| Formula | Theory | Remark | Result |
|---|---|---|---|
| amorphous silica with an AlGa overlayer | r²SCAN with HSE06 band edges | a learned potential made the glass; doubtful | p-type barrier height 5.18 eV |
| amorphous alumina with a Hf₃Nb overlayer | r²SCAN with HSE06 band edges | a learned potential made the glass; doubtful | p-type barrier height 4.71 eV |
| amorphous alumina with a RuZr overlayer | r²SCAN with HSE06 band edges | a learned potential made the glass; doubtful | p-type barrier height 4.70 eV |
| Fm-3m LaTe(100) on Pm-3m CsPbCl3(100) | r²SCAN+rVV10 with HSE06 band edges | this method failed a lab check: a barrier's change between two metals on one substrate | p-type barrier height 1.86 eV |
| amorphous alumina with a PdSn overlayer | r²SCAN with HSE06 band edges | a learned potential made the glass; doubtful | p-type barrier height 4.16 eV |
| Ag3Pt on amorphous HfO2 | r²SCAN with HSE06 band edges | a learned potential made the glass; doubtful | p-type barrier height 3.54 eV |
| amorphous alumina with a Hf₃Mn overlayer | r²SCAN with HSE06 band edges | a learned potential made the glass; doubtful | p-type barrier height 4.61 eV |
| amorphous zirconia with a ruthenium monosilicide overlayer | r²SCAN with HSE06 band edges | a learned potential made the glass; doubtful | p-type barrier height 3.72 eV |
| interface between amorphous Nd₀.₈Sc₀.₂O₁.₅ and gallium nitride | r²SCAN with hybrid band edges | a learned potential made the glass; 4f levels left out | valence band discontinuity (hole barrier) 0.158 eV |
| amorphous zirconia with a Tc₃Al overlayer | r²SCAN with HSE06 band edges | a learned potential made the glass; doubtful | p-type barrier height 3.87 eV |
| amorphous hafnium oxide with a Lu₃Ta overlayer | r²SCAN with HSE06 band edges | a learned potential made the glass; doubtful | p-type barrier height 4.49 eV |
| amorphous zirconia with a strontium overlayer | r²SCAN with HSE06 band edges | a learned potential made the glass; doubtful | p-type barrier height 4.35 eV |
| amorphous alumina with a HfRh overlayer | r²SCAN with HSE06 band edges | a learned potential made the glass; doubtful | p-type barrier height 4.41 eV |
| single-layer bismuth telluride supported on titanium diselenide | r²SCAN+rVV10 with HSE06 band edges | this method failed a lab check: a barrier's change between two contacts, against spectra | p-type barrier height 0.373 eV |
| amorphous hafnium silicate with an AlW overlayer | r²SCAN with HSE06 band edges | a learned potential made the glass; doubtful | p-type barrier height 4.80 eV |
| amorphous alumina with a Be₃Ir overlayer | r²SCAN with HSE06 band edges | a learned potential made the glass; doubtful | p-type barrier height 4.67 eV |
| amorphous hafnium silicate with a NiSi₃ overlayer | r²SCAN with HSE06 band edges | a learned potential made the glass; doubtful | p-type barrier height 4.47 eV |
| amorphous hafnium silicate with an AuTc overlayer | r²SCAN with HSE06 band edges | a learned potential made the glass; doubtful | p-type barrier height 3.92 eV |
| Co on amorphous HfSiO4 | r²SCAN with HSE06 band edges | a learned potential made the glass; doubtful | p-type barrier height 4.31 eV |
| interface between amorphous La₂Sr₂O₅ and 4H-SiC | r²SCAN with hybrid band edges | a learned potential made the glass | valence band discontinuity (hole barrier) 1.51 eV |
| amorphous alumina with a Ga₃W overlayer | r²SCAN with HSE06 band edges | a learned potential made the glass; doubtful | p-type barrier height 4.34 eV |
| amorphous hafnium oxide with a NbSn overlayer | r²SCAN with HSE06 band edges | a learned potential made the glass; doubtful | p-type barrier height 3.58 eV |
| interface between amorphous Sr₀.₈Hf₀.₂O₁.₂ and 4H-SiC | r²SCAN with hybrid band edges | a learned potential made the glass | valence band discontinuity (hole barrier) 1.96 eV |
| amorphous alumina with a W₃Mg overlayer | r²SCAN with HSE06 band edges | a learned potential made the glass; doubtful | p-type barrier height 4.86 eV |